DFT results

[AM05] KNaLiNiO2 (I-4m2, #119): density of states within about 0.2 eV of the Fermi level = 0.751 states/eV per atom, spin polarisation near the Fermi level = -100 %, largest spin moment on one atom = 0.737 μB
[DFT (PBEsol)] In4GaAsSb4 (Imm2), +1.6% biaxial strain in the (001) plane (remark: doubtful): energy relative to the unstrained cell = 2.960 meV/atom